Simulation summary

1. ZrAu6Ag in C2/m, neutral vacancy on the zirconium sublattice, relative to the pure elements, supercell of 32 atoms: HSE06 (remark: doubtful: it includes the strain energy of another functional's geometry) defect formation enthalpy ΔH_f 2.78 eV
2. Ta2Ru3In in P4/mmm, neutral In vacancy, 24-atom cell, from the pure elements: PET-OMAD-S (machine-learned potential) defect formation enthalpy ΔH_f 1.26 eV
3. WMoVSe6, neutral vacancy on the selenium sublattice (next to 1 V and 2 W) in a sheet, relative to the pure elements, supercell of 27 atoms: PET-OMat-S (machine-learned potential) defect formation enthalpy ΔH_f 2.86 eV
4. CsCrVCl6 in P312, neutral lithium interstitial defect, relative to the pure elements, supercell of 27 atoms: SCAN+rVV10 (remark: doubtful: it includes the strain energy of another functional's geometry) defect formation enthalpy ΔH_f -1.82 eV
5. NiAuAgIn2 in P3m1, neutral Ag interstitial, 30-atom cell, from the pure elements: GGA-PBEsol (remark: doubtful: the cell, or its vacuum, may be too small for this result) defect formation enthalpy ΔH_f 0.34 eV
6. HfSnS4 in C2/m, neutral Hf interstitial, 36-atom cell, from the pure elements: optB88-vdW (remark: doubtful: it includes the strain energy of another functional's geometry) defect formation enthalpy ΔH_f -3.98 eV
7. IrNiSe4 in C2/m, neutral vacancy on the selenium sublattice (next to 2 Ir and 1 Ni), relative to the pure elements, supercell of 36 atoms: rVV10 defect formation enthalpy ΔH_f 1.67 eV
8. Ga2Al3BN6 in R3, neutral B vacancy, 48-atom cell, from the pure elements: GGA-PBEsol defect formation enthalpy ΔH_f 8.13 eV
9. LaZn4 in Cmcm, neutral vacancy on the zinc sublattice (site 3 of 3), 30-atom simulation cell, Zn-rich chemical potentials: SevenNet-0 (machine-learned potential) (remark: doubtful: it relaxed to a cell whose proportions differ from the given one's by over 8%) defect formation enthalpy ΔH_f 0.79 eV
10. SrUSe2O8 in P-1, neutral O vacancy (site 8 of 8), 24-atom cell, from the pure elements: r²SCAN defect formation enthalpy ΔH_f 2.69 eV
11. Ti6VSb2 in P-62m, neutral antimony antisite on the titanium site (13-fold site), relative to the pure elements, supercell of 27 atoms: r²SCAN defect formation enthalpy ΔH_f 1.72 eV
12. ordered Sn0.2Ge0.8 in C2/m, neutral vacancy on the germanium sublattice (site 3 of 4), 30-atom simulation cell, Sn-rich chemical potentials: HSE06 (remark: doubtful: it includes the strain energy of another functional's geometry) defect formation enthalpy ΔH_f 2.61 eV